Simulation summary

compound, symmetry, case, functional, starting DFT (r2SCAN) gap for G0W0 [eV]
Tl(NO3)3, R-3c, start: r²SCAN, derived from DFT (r2SCAN), 1.80